DFT results

When an m-Hf0.5Zr0.5O2 (001) slab in vacuum (P21/c, 6 cation layers) (Hf planes alternating with Zr planes, HF coverage: 2 per 27 Å² cell on each face) is calculated with one-shot HSE06 on r2SCAN+rVV10 orbitals and geometries (remark: this method missed its lab check; sensitive to the arrangement of H; the k-mesh can miss a band edge), the bulk-based ionization potential (IP) of the surface with higher E_vac is 8.73 eV and the bulk-referenced ionization potential on the side with the lower vacuum level is 7.48 eV.

When a T-phase (P42/nmc) ZrO2 (110) film with 8 layers of metal ions and vacuum on both sides (indices w.r.t. 3.6×3.6×5.2 Å cell, O swapped for 2 F on both sides, 2× per side per 26 Å²) is calculated with HSE06 on r2SCAN+rVV10 geometries (remark: not checked against measurements; it may have no barrier to the lower form; only metastable; the k-mesh can miss a band edge), the mean IE of the two faces is 8.73 eV, the electron affinity χ (two-surface average) is 3.12 eV and the theoretical band gap (counting any surface states) is 5.60 eV.